Computed values

HfMoN$_{2}$ (P$\bar{6}$, hexagonal), +3% uniaxial deformation along [0001], cell otherwise fixed by PBEsol -> electronic DOS in a window of about ±0.4 eV centered on the Fermi energy 0.207 states/eV per atom, E$_{strain}$ 17.83 meV/atom, axial stress under uniaxial loading (tensile positive) 16.32 GPa
Zr$_{2}$CN (Pmmn, orthorhombic) by PBEsol -> electronic DOS in a window of about ±0.4 eV centered on the Fermi energy 0.231 states/eV per atom
Ti$_{8}$CN$_{3}$ (C222, orthorhombic), (001)-plane biaxial strain: +3.6%, cell clamped out of plane by PBEsol -> electronic DOS in a window of about ±0.4 eV centered on the Fermi energy 0.541 states/eV per atom, E$_{strain}$ 37.51 meV/atom, mean in-plane stress (negative in compression) 12.54 GPa
Nb$_{4}$WSi (P4/mcc, tetragonal) by PBEsol -> electronic DOS in a window of about ±0.4 eV centered on the Fermi energy 1.036 states/eV per atom
TiMo$_{3}$Se$_{4}$Te$_{4}$ (Pm, monoclinic) by LDA -> electronic DOS in a window of about ±0.4 eV centered on the Fermi energy 0.498 states/eV per atom
C14 SrMg$_{2}$ by WC -> electronic DOS in a window of about ±0.4 eV centered on the Fermi energy 0.737 states/eV per atom
HfZrTi$_{2}$Nb$_{2}$N$_{6}$ (P3m1, trigonal), under biaxial strain of -2.4% in the (0001) plane by PBEsol -> electronic DOS in a window of about ±0.4 eV centered on the Fermi energy 0.368 states/eV per atom, mean in-plane stress (negative in compression) -12.40 GPa
HfMoTe$_{4}$ (Pm, monoclinic), keeping the TiMoTe$_{4}$ lattice by r2SCAN+rVV10 -> electronic DOS in a window of about ±0.4 eV centered on the Fermi energy 0.456 states/eV per atom
ZnSeO4 (P2/c), on the lattice of ZnWO4 by PBE (remark: doubtful) -> electronic DOS in a window of about ±0.4 eV centered on the Fermi energy 0.051 states/eV per atom
HfNb$_{2}$TiO$_{8}$ (Pm, monoclinic) by LAK -> electronic DOS in a window of about ±0.4 eV centered on the Fermi energy 0.432 states/eV per atom
Ta$_{2}$Si$_{2}$CGe$_{3}$ (Cmm2, orthorhombic), at 12 GPa by LDA -> electronic DOS in a window of about ±0.4 eV centered on the Fermi energy 0.391 states/eV per atom
ZrNbCN (P4mm, tetragonal), +3% [001] uniaxial strain by revPBE -> electronic DOS in a window of about ±0.4 eV centered on the Fermi energy 0.388 states/eV per atom
TaNb3C4 (Pmm2), +2.4% biaxial strain in the (100) plane by optB88-vdW -> electronic DOS in a window of about ±0.4 eV centered on the Fermi energy 0.237 states/eV per atom
V$_{2}$TaNbO$_{8}$ (C2/m, monoclinic) by PBE -> electronic DOS in a window of about ±0.4 eV centered on the Fermi energy 0.516 states/eV per atom, near-E$_{F}$ spin polarization 87.52 %, largest on-site spin moment 1.678 Bohr magnetons
ZrSi (Cmcm, orthorhombic) by PBEsol -> electronic DOS in a window of about ±0.4 eV centered on the Fermi energy 0.448 states/eV per atom
Sn (Pm$\bar{3}$m, cubic) by PBE (remark: doubtful) -> electronic DOS in a window of about ±0.4 eV centered on the Fermi energy 0.577 states/eV per atom
W$_{3}$Mo (P2/m, monoclinic) by PBE -> electronic DOS in a window of about ±0.4 eV centered on the Fermi energy 0.522 states/eV per atom
Ti3W3Ru7 (R3m), +2.4% biaxial strain in the (0001) plane by PBEsol -> electronic DOS in a window of about ±0.4 eV centered on the Fermi energy 1.224 states/eV per atom, E$_{strain}$ 20.43 meV/atom, mean in-plane stress (negative in compression) 9.057 GPa
SbTaC$_{2}$ (P3m1, trigonal) by r2SCAN+rVV10 -> electronic DOS in a window of about ±0.4 eV centered on the Fermi energy 0.213 states/eV per atom
MgCdSn$_{2}$O$_{4}$ (P3m1, trigonal) by PBE -> electronic DOS in a window of about ±0.4 eV centered on the Fermi energy 0.173 states/eV per atom
Co$_{4}$Ni$_{4}$Si$_{3}$Ge (Pm, monoclinic), +1% [010] uniaxial strain by PBEsol -> electronic DOS in a window of about ±0.4 eV centered on the Fermi energy 0.787 states/eV per atom
Co$_{8}$Si$_{3}$Ge (Pm, monoclinic), non-spin-polarized by PBE -> electronic DOS in a window of about ±0.4 eV centered on the Fermi energy 1.082 states/eV per atom, energy relative to the ferromagnetically initialized state 7.37 meV per Co atom
HfTaO$_{4}$ (I4$_{1}$/a, tetragonal) by revPBE (remark: doubtful) -> electronic DOS in a window of about ±0.4 eV centered on the Fermi energy 0.590 states/eV per atom
HfTi$_{3}$Si$_{4}$ (P2$_{1}$/m, monoclinic), -2.25% [100] uniaxial strain by WC -> electronic DOS in a window of about ±0.4 eV centered on the Fermi energy 0.390 states/eV per atom